Computed values

Formula; Space group; Functional; Result; measured
CdSnMg2Te4 (cadmium tin magnesium telluride); I-4, no. 82; PET-MAD-S 1.6 (machine-learned potential); "G_VRH 3.78 GPa; VRH Young's modulus 10.94 GPa; elastic tensor component C11 42.03 GPa; elastic tensor component C12 30.12 GPa; elastic tensor component C13 30.16 GPa; elastic tensor component C33 40.44 GPa"; -
Sr4Sn3O10; I4/mmm; rigid-ion Morse (force field); "G_VRH 73.29 GPa; VRH Young's modulus 185.6 GPa; elastic tensor component C11 255.0 GPa; elastic tensor component C12 73.07 GPa; elastic tensor component C13 75.58 GPa; elastic tensor component C33 234.9 GPa"; -
Gd2O3 (gadolinium oxide); P63/mmc, no. 194; DFT-r2SCAN; "G_VRH 54.68 GPa; VRH Young's modulus 144.8 GPa; elastic tensor component C11 232.4 GPa; elastic tensor component C12 140.2 GPa; elastic tensor component C13 82.67 GPa; elastic tensor component C33 186.4 GPa"; "Gd2O3 (monoclinic, C2/m): shear modulus 58 GPa (polycrystal, 293 K, zero porosity, read from graph); Gd2O3 (phase not stated): Young's modulus 124 GPa (ceramic, containing about 2% Tb, sintered at 1500 C)"
YGa3Al2N6 (yttrium gallium aluminum nitride); C222, no. 21; PET-OMAD-S (machine-learned potential); "G_VRH 66.64 GPa; VRH Young's modulus 176.7 GPa; VRH Poisson's ratio 0.326; longitudinal sound speed in the polycrystalline material 7.161 km s⁻¹; transverse elastic wave velocity in the polycrystal 3.643 km s⁻¹; Debye temperature Θ_D from the average sound velocity 530.6 K"; -